Computed values

1. In3 Nd10 Te3 (space group P-62m): r2SCAN+rVV10 elongation of the equilibrium crystal shape 1, flatness of the equilibrium crystal shape 1.17, surface area fraction of the dominant form on the equilibrium crystal shape 33 %, average surface energy γ_avg of the Wulff particle 0.99 J/m2, formation energy at a particle size of 5 nm -0.666 eV per atom, sphericity of the equilibrium crystal shape 0.95
2. Sc6N5H (space group C2/m): r2SCAN elongation of the equilibrium crystal shape 1.02, flatness of the equilibrium crystal shape 1.011, surface area fraction of the dominant form on the equilibrium crystal shape 65 %, average surface energy γ_avg of the Wulff particle 1.45 J/m2, formation energy at a particle size of 5 nm -1.764 eV per atom, sphericity of the equilibrium crystal shape 0.82
3. La4 N3 (space group R-3m): r2SCAN+D4 elongation of the equilibrium crystal shape 1, flatness of the equilibrium crystal shape 1.23, surface area fraction of the dominant form on the equilibrium crystal shape 43 %, average surface energy γ_avg of the Wulff particle 0.79 J/m2, formation energy at a particle size of 5 nm -1.248 eV per atom
4. Ba3 O6 Ti2 (space group I4/mmm): r2SCAN elongation of the equilibrium crystal shape 1, flatness of the equilibrium crystal shape 2.11, surface area fraction of the dominant form on the equilibrium crystal shape 48 %, average surface energy γ_avg of the Wulff particle 0.59 J/m2, formation energy at a particle size of 5 nm -3.011 eV per atom, sphericity of the equilibrium crystal shape 0.84
5. Sc1 Zr7 (space group Immm): r2SCAN elongation of the equilibrium crystal shape 1.01, flatness of the equilibrium crystal shape 1.03, surface area fraction of the dominant form on the equilibrium crystal shape 23.8 %, average surface energy γ_avg of the Wulff particle 1.75 J/m2, formation energy at a particle size of 5 nm 0.325 eV per atom, sphericity of the equilibrium crystal shape 0.96
6. In1 O1 Ti3 (space group Cmcm): r2SCAN elongation of the equilibrium crystal shape 1.01, flatness of the equilibrium crystal shape 1.03, surface area fraction of the dominant form on the equilibrium crystal shape 28 %, average surface energy γ_avg of the Wulff particle 1.703 J/m2, formation energy at a particle size of 5 nm -1.070 eV per atom, sphericity of the equilibrium crystal shape 0.95
7. C1 Si2 Th1 W2 (space group P4/mmm): r2SCAN elongation of the equilibrium crystal shape 1, flatness of the equilibrium crystal shape 1.21, surface area fraction of the dominant form on the equilibrium crystal shape 33 %, average surface energy γ_avg of the Wulff particle 2.03 J/m2, formation energy at a particle size of 5 nm -0.189 eV per atom, sphericity of the equilibrium crystal shape 0.96
8. Hf3 N1 Zn3 (space group Fd-3m): r2SCAN+rVV10 elongation of the equilibrium crystal shape 1, flatness of the equilibrium crystal shape 1, average surface energy γ_avg of the Wulff particle 2.27 J/m2, formation energy at a particle size of 5 nm -0.566 eV per atom, sphericity of the equilibrium crystal shape 0.98
9. B6 Fe2 Y1 (space group Immm): r2SCAN elongation of the equilibrium crystal shape 1.25, flatness of the equilibrium crystal shape 1.08, surface area fraction of the dominant form on the equilibrium crystal shape 57 %, average surface energy γ_avg of the Wulff particle 2.104 J/m2, formation energy at a particle size of 5 nm -0.298 eV per atom, sphericity of the equilibrium crystal shape 0.92
10. open-framework Si (Si24) (space group Cmcm): r2SCAN elongation of the equilibrium crystal shape 1.152, flatness of the equilibrium crystal shape 1.06, surface area fraction of the dominant form on the equilibrium crystal shape 23 %, average surface energy γ_avg of the Wulff particle 1.29 J/m2, formation energy at a particle size of 5 nm 0.329 eV per atom, sphericity of the equilibrium crystal shape 0.96; vs experiment: Si (Fd-3m): surface energy 1.24 J/m²
11. O8 Sc2 V3 (space group C2/m): r2SCAN elongation of the equilibrium crystal shape 1.09, flatness of the equilibrium crystal shape 1.02, surface area fraction of the dominant form on the equilibrium crystal shape 32 %, average surface energy γ_avg of the Wulff particle 1.28 J/m2, formation energy at a particle size of 5 nm -3.008 eV per atom, sphericity of the equilibrium crystal shape 0.924
12. Ga2 O1 Y4 (space group I4/mmm): r2SCAN elongation of the equilibrium crystal shape 1, flatness of the equilibrium crystal shape 1.1, surface area fraction of the dominant form on the equilibrium crystal shape 21 %, average surface energy γ_avg of the Wulff particle 1.08 J/m2, formation energy at a particle size of 5 nm -1.125 eV per atom, sphericity of the equilibrium crystal shape 0.96
13. TcNi2 (space group Immm): r2SCAN elongation of the equilibrium crystal shape 1.011, flatness of the equilibrium crystal shape 1.06, surface area fraction of the dominant form on the equilibrium crystal shape 38 %, average surface energy γ_avg of the Wulff particle 2.61 J/m2, formation energy at a particle size of 5 nm 0.260 eV per atom, sphericity of the equilibrium crystal shape 0.94
14. Ga2 Si1 Te1 (space group I-42d): r2SCAN+rVV10 elongation of the equilibrium crystal shape 1.07, flatness of the equilibrium crystal shape 1, surface area fraction of the dominant form on the equilibrium crystal shape 35 %, average surface energy γ_avg of the Wulff particle 0.85 J/m2, formation energy at a particle size of 5 nm -0.011 eV per atom, sphericity of the equilibrium crystal shape 0.97
15. N5 Zr4 (space group C2/m): r2SCAN elongation of the equilibrium crystal shape 1.09, flatness of the equilibrium crystal shape 1.033, surface area fraction of the dominant form on the equilibrium crystal shape 41 %, average surface energy γ_avg of the Wulff particle 1.39 J/m2, formation energy at a particle size of 5 nm -1.686 eV per atom, sphericity of the equilibrium crystal shape 0.87
16. chalcopyrite CuGaTe2: r2SCAN+rVV10 elongation of the equilibrium crystal shape 1.108, flatness of the equilibrium crystal shape 1, surface area fraction of the dominant form on the equilibrium crystal shape 53 %, average surface energy γ_avg of the Wulff particle 0.53 J/m2, formation energy at a particle size of 5 nm -0.204 eV per atom, sphericity of the equilibrium crystal shape 0.92
17. La1 Pt2 Rh1 (space group R-3m): r2SCAN elongation of the equilibrium crystal shape 1, flatness of the equilibrium crystal shape 1.03, surface area fraction of the dominant form on the equilibrium crystal shape 19 %, average surface energy γ_avg of the Wulff particle 1.555 J/m2, formation energy at a particle size of 5 nm -0.665 eV per atom, sphericity of the equilibrium crystal shape 0.98
18. alpha-Ga4GeO8: r2SCAN elongation of the equilibrium crystal shape 1.04, flatness of the equilibrium crystal shape 1.337, surface area fraction of the dominant form on the equilibrium crystal shape 37 %, average surface energy γ_avg of the Wulff particle 1.20 J/m2, formation energy at a particle size of 5 nm -1.914 eV per atom, sphericity of the equilibrium crystal shape 0.89
19. Pb2O3 (space group P21/c): r2SCAN elongation of the equilibrium crystal shape 1.34, flatness of the equilibrium crystal shape 1.12, surface area fraction of the dominant form on the equilibrium crystal shape 35 %, average surface energy γ_avg of the Wulff particle 0.522 J/m2, formation energy at a particle size of 5 nm -1.027 eV per atom, sphericity of the equilibrium crystal shape 0.88
20. beta-Sn2P2O7: r2SCAN elongation of the equilibrium crystal shape 1.436, flatness of the equilibrium crystal shape 1.11, surface area fraction of the dominant form on the equilibrium crystal shape 25 %, average surface energy γ_avg of the Wulff particle 0.39 J/m2, formation energy at a particle size of 5 nm -2.010 eV per atom, sphericity of the equilibrium crystal shape 0.89
21. C49 HfSi2 (space group Cmcm): r2SCAN elongation of the equilibrium crystal shape 1.02, flatness of the equilibrium crystal shape 1.19, surface area fraction of the dominant form on the equilibrium crystal shape 30.6 %, average surface energy γ_avg of the Wulff particle 1.58 J/m2, formation energy at a particle size of 5 nm -0.359 eV per atom, sphericity of the equilibrium crystal shape 0.94
22. Y4TaN5 (space group I4): r2SCAN elongation of the equilibrium crystal shape 1, flatness of the equilibrium crystal shape 1.07, surface area fraction of the dominant form on the equilibrium crystal shape 64 %, average surface energy γ_avg of the Wulff particle 1.195 J/m2, formation energy at a particle size of 5 nm -1.627 eV per atom, sphericity of the equilibrium crystal shape 0.82
23. K2Hf3Se6 (space group C2/m): r2SCAN elongation of the equilibrium crystal shape 1, flatness of the equilibrium crystal shape 1.133, surface area fraction of the dominant form on the equilibrium crystal shape 51 %, average surface energy γ_avg of the Wulff particle 0.32 J/m2, formation energy at a particle size of 5 nm -1.483 eV per atom, sphericity of the equilibrium crystal shape 0.86
24. Cd1 Hg2 Se3 (space group Imm2): r2SCAN+rVV10 elongation of the equilibrium crystal shape 1.01, flatness of the equilibrium crystal shape 1.14, surface area fraction of the dominant form on the equilibrium crystal shape 43 %, average surface energy γ_avg of the Wulff particle 0.35 J/m2, formation energy at a particle size of 5 nm -0.310 eV per atom, sphericity of the equilibrium crystal shape 0.93